When niobium monosulfide (space group P-6m2, #187) is calculated with DFT (r2SCAN), the formation energy per atom is -1.07 eV per atom.

When the K0.5Na0.5SbO3/AgTa0.5Nb0.5O3 heterojunction, strained to GdScO3 (001) is calculated with a dielectric-dependent hybrid+SOC (remark: this method failed a lab check: barrier for electrons), the conduction band offset of AgTa0.5Nb0.5O3 with respect to K0.5Na0.5SbO3 is 1.62 eV.